compound & system & functional & remark & result \\
\hline
bcc Fe & Hf$_{\mathrm{Fe}}$ center & RPBE & this method missed its lab check & relaxation volume ΔV$_{rel}$ 10.5 Å^3; formation energy sensitivity to equibiaxial tensile strain in the (110) plane, ∂E$_{form}$/∂ε -129 meV/%; ∂E$_{form}$/∂ε for [100] uniaxial loading with free lateral relaxation, tensile strain positive -34 meV/% \\
non-crystalline In-Ga oxide of metal composition In:Ga = 1:5 & O atom (bonded to 1 In and 3 Ga at 1.87 to 2.29 Å), quenched sample no. 8, free of defects & r²SCAN with semicore states & such values missed their lab check; a learned potential made the glass & C_Q(¹⁷O) -3.31 MHz \\